First-principles data

Cd2ZnHgSe4 [Pc] by AM05 (remark: doubtful: it includes the strain energy of another functional's geometry) -> ΔE_mix vs. Pmn21 CdHgSe2 and Pmn21 CdZnSe2 6.044 meV/atom